## ScGa$_5$Al$_2$N$_8$ (space group Cm, #8), silicon substituting for gallium (site 5 of 5), substituted fraction x = 1/10
mBEEF results
remark: doubtful: it includes the strain energy of another functional's geometry
energy of substitution: 0.80 eV

## ZnTa2O6 (space group P42/mnm), Na substituting for Ta, 1 in 8
HSE06 results
remark: doubtful: it includes the strain energy of another functional's geometry
energy of substitution: 14.60 eV

## Nb3S4 (space group P63/m), Ir substituting for Nb, 1 in 12
r2SCAN+rVV10 results
remark: doubtful: it includes the strain energy of another functional's geometry
energy of substitution: 3.34 eV

## BaNiSnGe$_2$ (space group I4mm, #107), cobalt substituting for nickel, substituted fraction x = 1/5
r2SCAN results
energy of substitution: 0.72 eV